Relaxed structures from a DFT study of V on Al's site at the threading screw (c-type) dislocation in AlN (P63mc)

They can include metastable forms and reference structures, such as a clean host or a free molecule. Learned potentials proposed many of the starting structures, and made any amorphous part.

The defect in the dipole's cell (Al335N336V, charge -2, net moment 2 μB), relaxed in r2SCAN:
672
Lattice="17.0646 -18.8737 2.4891 20.2065 18.8737 -2.4891 0 0 9.9566" pbc="T T T"
N 26.642 11.688 -1.407
N 15.875 14.305 -1.371
N 17.389 11.658 -1.344
N 20.462 11.689 -1.203
N 23.553 11.693 -1.228
N 18.907 14.406 -1.093
Al 14.236 9.889 -1.039
N 22.001 14.404 -1.036
Al 26.669 9.883 -0.865
Al 15.808 7.222 -0.832
Al 17.358 9.881 -0.774
Al 15.805 12.543 -0.842
N 20.43 17.11 -0.769
Al 18.909 7.187 -0.653
Al 25.122 7.187 -0.747
Al 20.455 9.887 -0.655
Al 23.562 9.886 -0.686
Al 25.113 12.579 -0.664
Al 17.357 4.503 -0.563
Al 22.017 7.185 -0.625
Al 18.893 12.588 -0.624
Al 22.002 12.585 -0.566
Al 20.468 4.491 -0.475
Al 23.587 4.482 -0.533
Al 17.313 15.276 -0.503
Al 20.434 15.279 -0.372
N 34.368 1.815 -0.208
N 4.906 4.503 -0.096
Al 1.784 0.882 0.113
Al 4.884 0.882 0.106
N 31.226 1.867 0.149
N 7.974 4.607 0.101
Al 26.567 -0.951 0.227
Al 14.125 -0.918 0.2
Al 35.94 0.876 0.172
N 9.329 2.068 0.178
Al 7.931 0.928 0.261
Al 32.782 0.867 0.337
N 32.849 4.54 0.25
N 9.595 7.195 0.397
Al 15.774 -3.575 0.496
Al 25.09 -3.605 0.486
Al 6.445 3.594 0.491
N 11.152 9.874 0.526
N 11.067 -4.492 0.611
N 29.777 -4.544 0.599
N 11.157 4.495 0.588
Al 29.652 -1.532 0.666
Al 11.063 1.501 0.674
N 29.725 4.522 0.696
Al 12.668 -3.52 0.83
Al 7.976 6.345 0.808
N 12.711 7.195 0.751
Al 26.603 -6.362 0.862
Al 28.078 -3.812 0.88
Al 9.444 3.768 0.886
N 28.191 7.201 0.888
N 14.263 9.887 0.862
N 12.874 1.958 1.04
Al 31.329 3.553 0.952
N 26.635 9.882 1.034
N 15.833 12.571 1.049
N 7.975 -4.482 1.069
N 31.458 -1.971 1.058
N 14.286 4.549 1.092
N 26.629 4.492 1.118
N 15.823 7.204 1.068
N 17.374 9.886 1.125
Al 11.132 -6.277 1.191
Al 29.744 -6.303 1.244
N 9.554 -1.737 1.236
N 28.197 1.765 1.201
Al 11.12 6.301 1.161
N 18.911 7.175 1.247
N 25.09 7.188 1.151
N 20.458 9.892 1.246
N 23.547 9.895 1.214
N 25.091 12.598 1.238
Al 9.573 -8.983 1.332
N 17.354 4.469 1.337
Al 29.785 6.288 1.296
N 22.003 7.18 1.277
Al 12.677 8.999 1.302
N 18.913 12.608 1.275
N 22.001 12.602 1.334
N 4.896 -4.474 1.36
N 20.454 4.467 1.427
N 23.554 4.47 1.37
Al 14.229 11.699 1.441
N 17.35 15.328 1.387
Al 9.561 -3.618 1.526
N 6.419 -1.773 1.543
N 25.092 1.766 1.543
Al 28.223 8.983 1.477
N 20.447 15.306 1.525
Al 8.013 -6.298 1.564
Al 31.345 -3.692 1.585
N 15.777 1.748 1.575
Al 28.224 3.608 1.551
Al 12.708 3.681 1.556
Al 14.241 6.344 1.567
Al 26.671 6.29 1.639
Al 15.792 9.009 1.608
N 3.337 -1.768 1.687
N 34.35 -1.742 1.68
N 18.89 1.766 1.661
N 22 1.764 1.663
Al 25.108 8.979 1.723
Al 17.344 11.687 1.737
Al 26.65 11.652 1.676
Al 15.74 14.402 1.7
Al 17.342 6.296 1.805
Al 18.899 8.985 1.794
Al 22.005 8.985 1.834
Al 23.551 11.682 1.85
Al 6.459 -3.609 1.93
Al 15.781 3.608 1.909
Al 25.128 3.593 1.943
Al 20.455 6.287 1.906
Al 23.565 6.284 1.855
Al 20.442 11.689 1.872
N 17.306 -0.93 1.987
N 20.424 -0.927 1.968
N 23.514 -0.939 1.985
Al 29.484 0.82 2.035
N 1.784 0.925 2.014
N 4.891 0.93 2.012
Al 18.862 14.397 1.982
Al 21.987 14.381 2.04
Al 3.344 -3.6 2.091
N 14.1 -0.974 2.12
N 26.524 -0.952 2.082
N 7.939 0.942 2.127
N 35.932 0.931 2.067
Al 18.897 3.599 2.067
Al 22.013 3.593 2.077
Al 7.867 -0.884 2.24
Al 10.659 -0.711 2.213
Al 14.146 0.948 2.185
Al 26.598 0.875 2.199
N 32.738 0.953 2.242
N 18.873 -3.611 2.254
N 21.984 -3.619 2.261
N 29.47 -0.911 2.336
Al 17.328 0.911 2.33
Al 23.56 0.901 2.33
Al 20.408 17.075 2.298
N 18.86 -14.377 2.351
N 20.428 -6.298 2.434
N 15.756 -3.614 2.392
N 25.092 -3.636 2.392
Al 32.644 -0.998 2.406
Al 1.771 -0.911 2.399
Al 4.875 -0.912 2.353
Al 35.902 -0.915 2.413
Al 20.449 0.908 2.355
N 10.969 1.004 2.437
N 6.466 3.619 2.397
N 15.742 -14.369 2.455
N 17.313 -11.684 2.531
N 20.421 -11.682 2.494
N 18.872 -8.989 2.526
N 17.321 -6.295 2.496
N 23.54 -6.314 2.519
N 23.517 -11.655 2.607
N 15.77 -8.992 2.645
N 21.977 -8.985 2.551
N 14.207 -11.659 2.715
N 25.095 -9.008 2.724
N 14.211 -6.33 2.7
N 12.639 -3.674 2.736
N 28.177 -3.719 2.73
Al 15.748 -1.764 2.728
Al 18.876 -1.78 2.658
Al 21.981 -1.786 2.663
Al 3.333 1.778 2.694
N 9.549 3.695 2.747
N 8.021 6.322 2.708
N 26.641 -6.344 2.761
Al 25.052 -1.795 2.765
Al 34.357 1.744 2.841
Al 6.422 1.784 2.787
N 31.293 3.69 2.849
Al 17.305 -15.3 2.903
Al 20.409 -15.299 2.872
N 12.647 -8.978 2.902
Al 20.433 -4.479 2.904
Al 18.869 -12.601 3.048
N 11.085 -11.661 3.018
Al 17.333 -4.475 2.967
Al 23.536 -4.491 2.976
Al 28.082 -1.856 2.961
Al 4.897 4.482 2.979
Al 14.202 -15.306 3.083
Al 21.964 -12.591 3.088
Al 20.425 -9.89 3.112
Al 18.883 -7.184 3.073
Al 21.977 -7.181 3.09
N 11.086 -6.293 3.092
N 29.768 -6.307 3.141
Al 9.487 1.851 3.056
N 11.16 6.274 3.063
Al 15.769 -12.598 3.158
Al 17.332 -9.898 3.157
Al 23.513 -9.875 3.22
N 9.536 -8.979 3.231
Al 15.793 -7.199 3.203
Al 14.245 -4.531 3.182
Al 26.618 -4.527 3.244
Al 7.971 4.521 3.232
N 29.741 6.31 3.197
N 12.713 8.969 3.203
Al 14.232 -9.882 3.343
Al 25.072 -7.204 3.261
Al 12.726 -1.95 3.317
Al 32.89 4.536 3.299
N 14.272 11.675 3.34
Al 12.676 -12.574 3.409
N 9.421 -3.721 3.395
N 31.347 -3.661 3.409
Al 31.397 1.949 3.435
N 28.119 3.677 3.44
N 28.194 8.995 3.377
Al 26.634 -9.882 3.463
Al 12.681 -7.193 3.49
N 7.956 -6.325 3.464
N 12.676 3.526 3.454
N 14.255 6.271 3.462
N 26.626 6.312 3.542
Al 9.566 7.193 3.467
N 15.814 8.974 3.507
Al 11.125 -9.887 3.64
Al 28.191 -7.191 3.558
N 25.088 8.988 3.623
Al 11.13 9.895 3.605
N 17.376 11.676 3.633
N 26.636 11.673 3.577
N 15.848 14.39 3.597
Al 11.101 -4.506 3.677
Al 29.76 -4.473 3.705
Al 11.076 4.498 3.685
N 17.356 6.266 3.704
N 18.913 8.971 3.694
N 22.003 8.979 3.736
Al 9.567 -7.203 3.85
N 6.423 -3.575 3.839
N 10.959 -1.371 3.805
N 29.691 1.227 3.787
N 15.795 3.563 3.801
Al 29.765 4.507 3.77
N 20.454 6.268 3.806
N 23.545 6.272 3.757
Al 12.668 7.195 3.84
N 20.46 11.688 3.774
N 23.551 11.696 3.751
N 25.09 3.567 3.852
Al 14.232 9.896 3.937
N 18.915 14.398 3.884
N 22.008 14.404 3.942
N 3.334 -3.571 3.99
N 18.896 3.571 3.965
N 21.996 3.568 3.977
Al 28.223 7.198 3.959
N 7.894 -0.868 4.085
N 26.584 0.849 4.061
N 14.139 0.869 4.1
Al 14.208 4.492 4.146
Al 15.784 7.195 4.144
Al 26.664 9.875 4.117
Al 15.792 12.593 4.104
Al 7.961 -4.592 4.185
Al 9.28 -2.052 4.218
N 17.321 0.878 4.223
N 23.54 0.87 4.231
Al 28.032 1.967 4.219
Al 26.648 4.548 4.226
Al 25.107 7.201 4.233
Al 17.344 9.887 4.198
N 20.466 17.11 4.202
N 1.777 -0.878 4.297
N 4.869 -0.878 4.252
N 35.93 -0.866 4.302
N 32.762 -0.748 4.298
N 20.44 0.878 4.254
Al 12.485 1.775 4.262
Al 18.895 7.186 4.322
Al 20.45 9.886 4.322
Al 23.556 9.891 4.292
Al 25.113 12.581 4.314
Al 4.891 -4.502 4.437
Al 17.327 4.494 4.412
Al 23.564 4.489 4.448
Al 22.006 7.187 4.354
Al 18.893 12.585 4.352
Al 22.002 12.585 4.412
Al 20.451 4.492 4.502
Al 17.341 15.283 4.458
N 15.813 -1.82 4.624
N 18.9 -1.81 4.557
N 22.012 -1.814 4.564
V 30.467 -1.021 4.556
N 3.365 1.807 4.594
Al 15.723 1.805 4.596
Al 20.445 15.278 4.599
Al 6.418 -1.809 4.679
N 25.145 -1.821 4.668
Al 34.28 -1.758 4.702
N 6.504 1.805 4.688
Al 18.881 1.806 4.73
Al 22.005 1.8 4.742
Al 25.115 1.789 4.66
N 34.424 1.851 4.739
N 17.304 -15.263 4.802
N 20.418 -15.264 4.773
N 20.445 -4.5 4.805
N 28.315 -1.871 4.82
Al 3.326 -1.807 4.77
N 18.873 -12.58 4.948
N 17.336 -4.504 4.867
N 23.566 -4.51 4.879
N 9.685 1.852 4.913
N 4.929 4.494 4.882
N 14.186 -15.262 4.978
N 21.981 -12.574 4.989
N 20.434 -9.886 5.013
N 18.885 -7.195 4.973
N 21.995 -7.192 4.992
Al 20.459 -0.885 5.046
N 15.758 -12.575 5.058
N 17.328 -9.895 5.057
N 23.541 -9.881 5.119
N 15.79 -7.221 5.102
N 14.27 -4.607 5.079
N 26.69 -4.525 5.135
N 12.917 -2.067 5.149
Al 17.36 -0.88 5.059
Al 23.578 -0.887 5.072
Al 1.796 0.882 5.091
Al 4.918 0.879 5.095
Al 35.957 0.884 5.142
N 8.05 4.509 5.123
Al 17.283 -17.099 5.21
N 14.212 -9.869 5.242
N 25.109 -7.21 5.158
Al 14.315 -0.924 5.226
Al 26.777 -0.929 5.151
Al 8.114 0.922 5.191
N 32.897 4.629 5.196
N 12.654 -12.529 5.3
Al 18.899 -3.577 5.333
Al 22.006 -3.582 5.337
Al 32.902 0.922 5.345
N 31.51 2.106 5.272
Al 18.86 -14.4 5.429
N 26.668 -9.895 5.363
N 12.651 -7.195 5.392
N 9.608 7.184 5.365
Al 15.756 -14.403 5.533
N 11.094 -9.876 5.54
N 28.239 -7.208 5.457
Al 20.441 -6.277 5.513
Al 15.8 -3.591 5.458
Al 25.116 -3.586 5.479
Al 6.469 3.577 5.484
N 11.157 9.868 5.504
Al 17.327 -11.699 5.609
Al 20.421 -11.691 5.572
Al 18.884 -8.986 5.603
Al 21.978 -8.978 5.631
Al 17.346 -6.283 5.57
Al 23.545 -6.281 5.601
N 11.091 -4.493 5.576
N 29.829 -4.486 5.613
N 11.177 4.494 5.578
Al 23.511 -11.673 5.694
Al 15.798 -8.999 5.725
Al 11.186 -1.494 5.653
N 29.728 4.54 5.671
N 12.708 7.182 5.737
Al 14.235 -11.671 5.79
Al 25.085 -8.988 5.802
N 9.539 -7.191 5.75
Al 14.272 -6.342 5.794
Al 26.651 -6.291 5.831
Al 28.232 -3.52 5.794
Al 29.838 1.318 5.798
Al 9.576 3.527 5.806
Al 8.016 6.291 5.779
N 14.265 9.873 5.837
Al 12.803 -3.763 5.865
N 28.186 7.222 5.86
Al 12.68 -8.989 5.98
N 9.375 -1.954 6.029
N 28.039 1.929 6.039
Al 31.414 3.764 5.991
N 14.274 4.483 6.029
N 15.817 7.182 6.04
N 26.644 9.906 6.016
N 15.853 12.532 6.004
Al 11.126 -11.676 6.101
N 7.965 -4.546 6.089
N 26.625 4.539 6.128
N 25.087 7.206 6.133
N 17.377 9.867 6.097
Al 11.13 -6.295 6.156
Al 29.752 -6.259 6.214
N 12.692 1.742 6.196
Al 11.117 6.283 6.152
N 18.913 7.171 6.223
N 20.461 9.888 6.224
N 23.549 9.902 6.193
N 25.103 12.609 6.213
Al 9.575 -8.989 6.308
N 4.898 -4.469 6.338
N 17.355 4.472 6.315
N 23.558 4.467 6.349
Al 29.776 6.315 6.269
N 22.006 7.179 6.256
Al 12.68 8.987 6.28
N 18.922 12.594 6.255
N 22.009 12.602 6.312
N 20.459 4.467 6.404
Al 14.242 11.675 6.414
N 17.386 15.304 6.366
Al 9.541 -3.674 6.548
Al 31.347 -3.536 6.508
N 31.439 -1.688 6.484
N 15.825 1.775 6.5
Al 12.686 3.624 6.487
Al 14.236 6.302 6.521
Al 28.227 9 6.457
N 20.468 15.303 6.499
Al 8.009 -6.338 6.565
N 34.477 -1.759 6.601
N 6.472 -1.745 6.575
N 25.129 1.737 6.562
N 18.908 1.768 6.633
N 22.016 1.761 6.645
Al 28.214 3.648 6.588
Al 26.667 6.324 6.635
Al 15.792 8.99 6.581
N 3.361 -1.765 6.671
Al 25.113 8.996 6.704
Al 17.359 11.657 6.714
Al 26.673 11.687 6.654
Al 15.842 14.288 6.704
Al 17.344 6.295 6.783
Al 23.569 6.285 6.834
Al 18.904 8.978 6.772
Al 22.01 8.985 6.812
Al 23.562 11.689 6.827
Al 6.467 -3.604 6.909
N 20.457 -0.927 6.947
Al 15.787 3.612 6.886
Al 25.138 3.588 6.921
Al 20.459 6.285 6.884
Al 20.453 11.683 6.852
N 17.354 -0.929 6.965
N 23.576 -0.938 6.966
N 1.81 0.927 6.992
N 4.934 0.931 6.99
N 35.97 0.936 7.05
Al 18.903 3.6 7.041
Al 18.896 14.38 6.963
Al 22.007 14.38 7.018
N 17.311 -17.06 7.11
Al 3.352 -3.598 7.072
N 26.782 -1.002 7.074
N 14.31 -0.937 7.091
N 8.142 0.975 7.112
Al 22.02 3.591 7.057
N 18.891 -3.611 7.234
N 22.003 -3.619 7.237
Al 8.102 -0.945 7.179
Al 30.237 -0.552 7.245
Al 11.573 0.732 7.175
Al 14.371 0.89 7.199
Al 26.761 0.91 7.171
N 32.891 0.978 7.224
N 18.872 -14.377 7.33
Al 4.918 -0.909 7.334
Al 32.988 -0.878 7.284
Al 17.366 0.913 7.304
Al 20.466 0.908 7.334
Al 23.587 0.901 7.316
Al 20.455 17.066 7.287
N 15.76 -14.356 7.433
N 20.438 -6.3 7.413
N 15.78 -3.616 7.364
N 25.119 -3.635 7.373
N 11.286 -0.985 7.404
Al 1.801 -0.91 7.377
Al 35.976 -0.911 7.388
N 6.487 3.614 7.381
N 17.323 -11.68 7.509
N 20.432 -11.686 7.473
N 18.88 -8.99 7.504
N 21.988 -8.993 7.531
N 17.331 -6.297 7.471
N 23.55 -6.311 7.5
N 23.542 -11.685 7.59
N 15.778 -8.982 7.624
Al 18.907 -1.78 7.639
Al 22.016 -1.786 7.637
N 14.225 -11.631 7.689
N 25.102 -9.013 7.699
N 26.66 -6.353 7.72
N 14.228 -6.315 7.694
N 12.697 -3.687 7.724
N 28.237 -3.695 7.704
Al 15.822 -1.781 7.749
Al 25.148 -1.782 7.7
Al 3.36 1.779 7.668
Al 6.492 1.766 7.723
N 9.604 3.677 7.712
N 8.033 6.329 7.671
Al 20.423 -15.3 7.849
N 29.797 1.167 7.761
Al 34.421 1.789 7.848
Al 17.315 -15.297 7.879
N 12.65 -8.967 7.88
Al 17.348 -4.48 7.942
Al 20.448 -4.48 7.883
N 31.342 3.738 7.861
Al 14.214 -15.277 8.047
Al 18.877 -12.6 8.026
N 11.091 -11.643 8.003
Al 23.552 -4.484 7.959
Al 12.758 -1.841 8.026
Al 4.908 4.474 7.96
Al 15.778 -12.587 8.133
Al 21.976 -12.6 8.069
Al 17.338 -9.894 8.136
Al 20.431 -9.893 8.091
Al 18.891 -7.185 8.051
Al 21.986 -7.184 8.069
N 11.09 -6.266 8.058
N 29.785 -6.323 8.114
N 11.163 6.292 8.054
Al 23.526 -9.892 8.195
N 9.539 -8.958 8.209
Al 15.804 -7.193 8.189
Al 25.084 -7.207 8.229
Al 14.275 -4.514 8.209
Al 26.644 -4.539 8.175
Al 31.369 1.903 8.232
Al 7.998 4.532 8.161
N 29.742 6.312 8.167
N 12.716 8.974 8.18
Al 14.241 -9.864 8.323
Al 28.184 -1.965 8.283
Al 9.513 1.955 8.301
Al 32.923 4.544 8.318
N 14.276 11.661 8.316
Al 12.705 -12.521 8.393
Al 26.638 -9.893 8.438
N 31.45 -3.743 8.405
N 9.572 -3.518 8.447
N 12.827 3.723 8.357
N 14.296 6.324 8.422
N 28.196 8.993 8.356
Al 12.685 -7.181 8.463
Al 28.196 -7.199 8.535
N 7.996 -6.266 8.461
N 28.212 3.568 8.485
N 26.649 6.285 8.531
Al 9.566 7.192 8.451
N 15.828 8.986 8.482
Al 11.126 -9.869 8.621
Al 11.146 4.508 8.644
N 25.097 8.984 8.602
Al 11.126 9.879 8.584
Al 11.173 -4.487 8.674
Al 29.789 -4.52 8.665
N 17.37 6.274 8.686
N 23.556 6.267 8.734
N 18.923 8.967 8.673
N 22.008 8.978 8.713
Al 9.583 -7.181 8.841
N 6.454 -3.56 8.8
N 29.875 -1.332 8.803
N 11.283 1.38 8.777
N 15.826 3.576 8.796
N 25.112 3.557 8.815
Al 29.806 4.515 8.76
N 20.464 6.267 8.784
Al 12.684 7.205 8.807
N 18.917 3.571 8.941
Al 28.231 7.195 8.946
N 3.355 -3.571 8.97
N 14.348 0.872 9.046
N 22.013 3.567 8.956
Al 8.041 -4.485 9.143
N 8.108 -0.865 9.096
N 32.976 -0.846 9.144
N 26.754 0.844 9.079
Al 14.287 4.595 9.144
Al 31.559 -2.032 9.177
N 4.926 -0.876 9.228
N 17.375 0.879 9.204
N 20.465 0.878 9.233
N 23.581 0.87 9.211
Al 28.476 1.742 9.166
Al 12.962 2.056 9.184
Al 26.699 4.484 9.185
Al 9.76 -1.771 9.263
N 1.81 -0.879 9.276
N 35.988 -0.877 9.291
Al 4.922 -4.491 9.413
N 18.87 -1.808 9.539
N 21.978 -1.818 9.535
Al 6.523 -1.802 9.595
N 25.053 -1.844 9.59
N 3.341 1.809 9.568
N 6.43 1.822 9.619
Al 15.825 1.811 9.635
Al 25.2 1.784 9.595
N 20.431 -15.264 9.749
Al 3.367 -1.806 9.742
N 15.734 -1.804 9.65
Al 34.414 -1.802 9.736
Al 18.917 1.807 9.716
Al 22.036 1.799 9.718
N 17.318 -15.258 9.78
N 17.31 -4.495 9.845
N 20.428 -4.5 9.783
N 18.875 -12.577 9.927
N 23.538 -4.519 9.858
N 12.553 -1.85 9.883
N 14.209 -15.238 9.952
N 15.765 -12.562 10.035
N 21.984 -12.582 9.968
N 17.322 -9.883 10.036
N 20.429 -9.887 9.991
N 18.873 -7.19 9.952
N 21.982 -7.197 9.968
Al 17.321 -0.878 10.049
Al 20.436 -0.885 10.024
Al 23.532 -0.892 10.037
N 23.531 -9.892 10.093
N 15.766 -7.189 10.086
N 25.079 -7.248 10.128
N 26.592 -4.652 10.069
N 14.191 -4.507 10.1
N 27.921 -2.138 10.108
Al 17.311 -17.093 10.189
N 14.211 -9.859 10.222
N 12.668 -12.522 10.291
N 26.663 -9.902 10.341
Al 18.881 -3.576 10.311
Al 21.987 -3.582 10.316
Al 18.871 -14.397 10.407
N 12.637 -7.183 10.361
N 28.221 -7.228 10.438
Al 15.773 -14.387 10.509
Al 20.423 -11.692 10.55
N 11.093 -9.869 10.519
Al 20.431 -6.277 10.49
Al 17.33 -11.69 10.588
Al 18.88 -8.982 10.582
Al 21.973 -8.981 10.607
Al 17.334 -6.274 10.553
Al 23.532 -6.291 10.574
Al 23.513 -11.68 10.663
Al 15.789 -8.979 10.705
N 9.541 -7.182 10.738
Al 14.243 -11.66 10.775
Al 25.07 -9.01 10.78
Al 14.231 -6.287 10.765
Al 12.678 -8.976 10.958
Al 11.128 -11.671 11.076
N 17.293 -17.063 12.09
